DFT results

HSE06 on r2SCAN+rVV10 geometries gives wurtzite GaN doped with 41.7% Sc on the cation sites ((0001) film, equibiaxial strain -3%, one SQS realization (Ga28Sc20N48), lowest unconstrained path found for polarization switching in 48 f.u.) a theoretical band gap (at the transition state) of 3.6 eV.
HSE06 on r2SCAN+rVV10 geometries gives the polar Pca2₁ phase of Hf0.5Zr0.5O2 with 6.25 cat.% La and compensating vacancies on 1.56% of O sites ((001) film, equibiaxial strain +3%, one SQS realization (Hf15Zr15La2O63), lowest unconstrained path found for polarization switching in 32 f.u.) a theoretical band gap (at the transition state) of 5.0 eV.
DFT-PBEsol gives (Y,Nb)-codoped HfO2 in the non-polar Pbcn phase, with Y on 3.12% and Nb on 3.12% of cation sites (zero stress, one Hf30YNbO64 special quasirandom structure (SQS)) (remark: not checked against measurements) a theoretical band gap (counting any defect levels) of 3.7 eV.
HSE06 on r2SCAN+rVV10 geometries gives Ca-Ta codoped zincblende AlN with 16.7% and 8.33% of the cations replaced, respectively (zero stress, one Al36Ca8Ta4N48 special quasirandom structure (SQS)) (remark: this method missed its lab check) a theoretical band gap (counting any defect levels) of 1.7 eV.